1. C15H8Cl2Fe2O7 (P-1): r2SCAN+rVV10 Bader partial charge averaged over Fe sites 0.87 e, Bader partial charge averaged over H sites 0.08 e, Bader partial charge averaged over C sites 0.42 e, Bader partial charge averaged over O sites -1.19 e, Bader partial charge averaged over Cl sites -0.22 e
2. Ba2ZnF6 (Cmce): DFT (r2SCAN) Bader partial charge averaged over Ba sites 1.72 e, Bader partial charge averaged over Zn sites 1.49 e, Bader partial charge averaged over F sites -0.82 e
3. Tl3CdBr6 (P21/c): r2SCAN+rVV10 Bader partial charge averaged over Tl sites 0.77 e, Bader partial charge averaged over Cd sites 1.07 e, Bader partial charge averaged over Br sites -0.56 e
4. LiTlCeSe3 (P21/m): r2SCAN+rVV10 Bader partial charge averaged over Li sites 0.87 e, Bader partial charge averaged over Tl sites 0.60 e, Bader partial charge averaged over Ce sites 1.83 e, Bader partial charge averaged over Se sites -1.10 e